First-principles data

Q: What does r2SCAN+rVV10 with independent particles and HSE06's gap, where absorption reaches 1 per μm give for LuAcS3 in No. 63 (gap: HSE06, wavelength: 589, thickness: 500) (remark: by direct transitions alone, 1.09 eV above the indirect gap)?
A: The photon energy at which absorption reaches 1 per μm is 2.80 eV.